According to r2SCAN, the (311) surface of Al1 Fe2 Ti1 (#225) has a specific surface energy of 2.19 J m-2.
According to r2SCAN+rVV10, Al2 Se1 Te2 (#9) has an E_f of -0.67 eV per atom.